Ba3Pb2PaO9 (P-3m1) was studied in r2SCAN meta-GGA, where its interband ε2 (3 eV) equals 2.6 and its interband ε2 (5 eV) equals 2.5. Within r2SCAN meta-GGA, La2Ga2Al5 (P4/mmm) is found to have an interband ε2 (0.5 eV) of 56, an interband ε2 (0.75 eV) of 40, an interband ε2 (1 eV) of 36, an interband ε2 (1.25 eV) of 33, an interband ε2 (1.5 eV) of 33 and an interband ε2 (2 eV) of 42. Within r2SCAN meta-GGA, TaMo5 (Cmmm) is found to have an interband ε2 (3 eV) of 22 and an interband ε2 (5 eV) of 20. Rb8PaO6 (R-3) was studied in r2SCAN+rVV10, where its interband ε2 (0.5 eV) equals 0.00, its interband ε2 (0.75 eV) equals 0.00, its interband ε2 (1 eV) equals 0.04, its interband ε2 (1.25 eV) equals 0.18, its interband ε2 (1.5 eV) equals 0.19 and its interband ε2 (2 eV) equals 0.47. MnGe2 (I4/mcm) was studied in r2SCAN meta-GGA, where its interband ε2 (0.5 eV) equals 87, its interband ε2 (0.75 eV) equals 54, its interband ε2 (1 eV) equals 43, its interband ε2 (1.25 eV) equals 31, its interband ε2 (1.5 eV) equals 28 and its interband ε2 (2 eV) equals 26. Within r2SCAN meta-GGA, Hf3NiAu2Al3 (P-62m) is found to have an interband ε2 (0.5 eV) of 37, an interband ε2 (0.75 eV) of 41, an interband ε2 (1 eV) of 46, an interband ε2 (1.25 eV) of 37, an interband ε2 (1.5 eV) of 26 and an interband ε2 (2 eV) of 21. Within r2SCAN meta-GGA, Sc3CuAu2 (P4/mmm) is found to have an interband ε2 (0.5 eV) of 77, an interband ε2 (0.75 eV) of 30, an interband ε2 (1 eV) of 12, an interband ε2 (1.25 eV) of 6.5, an interband ε2 (1.5 eV) of 6.2 and an interband ε2 (2 eV) of 5.7. Within r2SCAN meta-GGA, CaPt4Ga2Al (R-3m) is found to have an interband ε2 (3 eV) of 7.6 and an interband ε2 (5 eV) of 5.9. HfZrNiCu (Amm2) was studied in r2SCAN meta-GGA, where its interband ε2 (0.5 eV) equals 72, its interband ε2 (0.75 eV) equals 51, its interband ε2 (1 eV) equals 42, its interband ε2 (1.25 eV) equals 35, its interband ε2 (1.5 eV) equals 28 and its interband ε2 (2 eV) equals 17. Within r2SCAN meta-GGA, FeCo6 (I4/mmm) is found to have an interband ε2 (0.5 eV) of 53, an interband ε2 (0.75 eV) of 22, an interband ε2 (1 eV) of 16, an interband ε2 (1.25 eV) of 6.6, an interband ε2 (1.5 eV) of 6.5 and an interband ε2 (2 eV) of 11. ZrNi3Si2 (P6/mmm) was studied in r2SCAN meta-GGA, where its interband ε2 (3 eV) equals 12 and its interband ε2 (5 eV) equals 8.9. MgHf6In (P4/mmm) was studied in r2SCAN meta-GGA, where its interband ε2 (0.5 eV) equals 74, its interband ε2 (0.75 eV) equals 55, its interband ε2 (1 eV) equals 56, its interband ε2 (1.25 eV) equals 44, its interband ε2 (1.5 eV) equals 30 and its interband ε2 (2 eV) equals 23. La2CuGaAl6 (P4mm) was studied in r2SCAN meta-GGA, where its interband ε2 (0.5 eV) equals 92, its interband ε2 (0.75 eV) equals 53, its interband ε2 (1 eV) equals 49, its interband ε2 (1.25 eV) equals 40, its interband ε2 (1.5 eV) equals 31 and its interband ε2 (2 eV) equals 27. MgPd2Al9 (I41/amd) was studied in r2SCAN meta-GGA, where its interband ε2 (3 eV) equals 15 and its interband ε2 (5 eV) equals 4.9. CrCu4Sn (F-43m) was studied in r2SCAN meta-GGA, where its interband ε2 (3 eV) equals 12 and its interband ε2 (5 eV) equals 8.1. Sr2PdZn6 (P-3m1) was studied in r2SCAN meta-GGA, where its interband ε2 (0.5 eV) equals 105, its interband ε2 (0.75 eV) equals 55, its interband ε2 (1 eV) equals 41, its interband ε2 (1.25 eV) equals 34, its interband ε2 (1.5 eV) equals 28 and its interband ε2 (2 eV) equals 16. Within r2SCAN meta-GGA, Y2MgPt3Ga4 (P-4m2) is found to have an interband ε2 (0.5 eV) of 100, an interband ε2 (0.75 eV) of 53, an interband ε2 (1 eV) of 30, an interband ε2 (1.25 eV) of 21, an interband ε2 (1.5 eV) of 19 and an interband ε2 (2 eV) of 10. La2RuIr3Sb4 (P-4m2) was studied in r2SCAN meta-GGA, where its interband ε2 (3 eV) equals 11 and its interband ε2 (5 eV) equals 8.5. Within r2SCAN meta-GGA, La3MgNi8 (R3m) is found to have an interband ε2 (0.5 eV) of 83, an interband ε2 (0.75 eV) of 61, an interband ε2 (1 eV) of 50, an interband ε2 (1.25 eV) of 44, an interband ε2 (1.5 eV) of 28 and an interband ε2 (2 eV) of 23. Ca2RhIn8 (P4/mmm) was studied in r2SCAN meta-GGA, where its interband ε2 (0.5 eV) equals 83, its interband ε2 (0.75 eV) equals 82, its interband ε2 (1 eV) equals 60, its interband ε2 (1.25 eV) equals 45, its interband ε2 (1.5 eV) equals 41 and its interband ε2 (2 eV) equals 23. SrAg2Sb2 (P4/nmm) was studied in r2SCAN+rVV10, where its interband ε2 (0.5 eV) equals 29, its interband ε2 (0.75 eV) equals 17, its interband ε2 (1 eV) equals 7.4, its interband ε2 (1.25 eV) equals 4.9, its interband ε2 (1.5 eV) equals 3.8 and its interband ε2 (2 eV) equals 9.0. Ca3Mg2Au3 (P63/mcm) was studied in r2SCAN meta-GGA, where its interband ε2 (0.5 eV) equals 70, its interband ε2 (0.75 eV) equals 35, its interband ε2 (1 eV) equals 35, its interband ε2 (1.25 eV) equals 32, its interband ε2 (1.5 eV) equals 21 and its interband ε2 (2 eV) equals 13. Mg4AgAu5 (P4/mmm) was studied in r2SCAN meta-GGA, where its interband ε2 (0.5 eV) equals 72, its interband ε2 (0.75 eV) equals 33, its interband ε2 (1 eV) equals 27, its interband ε2 (1.25 eV) equals 30, its interband ε2 (1.5 eV) equals 27 and its interband ε2 (2 eV) equals 10. HfZrMnRu (P4mm) was studied in r2SCAN meta-GGA, where its interband ε2 (3 eV) equals 16 and its interband ε2 (5 eV) equals 13.